Calculated properties

An O atom (neighbours Ga at 1.86 Å (which has 3 O), Ga at 1.89 Å (4 O), Ga at 1.93 Å (4 O); 3.22 Å from the defect) at an O vacancy with one H 3.0 Å away (charge 0; as a hydroxyl; the missing O was bonded to 1 In and 2 Ga; the metals nearest to the vacant site are Ga at 1.4 Å, In at 1.7 Å, Ga at 1.7 Å, Ga at 3.3 Å and Ga at 3.4 Å) in amorphous InGaZnO_x (In/Ga/Zn molar ratio 1/4/1) was studied in HSE06 on r2SCAN geometries (remark: not checked against measurements; a learned potential made the glass; it may ionize in a larger cell), where its contact hyperfine parameter for O-17 equals -124 MHz, its oxygen-17 principal hyperfine parameter A of smallest magnitude equals -117 MHz, its oxygen-17 principal hyperfine parameter A of intermediate magnitude equals -117 MHz and its largest-magnitude principal value of the ¹⁷O hyperfine tensor equals -139 MHz.
Within LAK on r2SCAN geometries, an O atom (neighbours Ga at 1.90 Å (which has 4 O), Zn at 2.00 Å (4 O), Zn at 2.06 Å (3 O), Zn at 2.10 Å (4 O); 3.1 Å from the defect) at an O vacancy holding one H (charge 0; as H on metal; the missing O was bonded to 3 In and 1 Zn; nearest metals Zn at 1.8 Å, In at 1.9 Å, In at 2.3 Å, In at 2.3 Å and Ga at 3.5 Å) in a-InGaZnO4 (remark: not checked against measurements; a learned potential made the glass; it may ionize in a larger cell; this form is never the stable one in HSE06) is found to have a contact hyperfine parameter for O-17 of -83.0 MHz, an oxygen-17 principal hyperfine parameter A of smallest magnitude of -77.7 MHz, an oxygen-17 principal hyperfine parameter A of intermediate magnitude of -77.8 MHz and a largest-magnitude principal value of the ¹⁷O hyperfine tensor of -93.4 MHz.